Computed values

At the r²SCAN level, Er3Pt4 (R-3) shows a volume of 19.7 A^3/atom.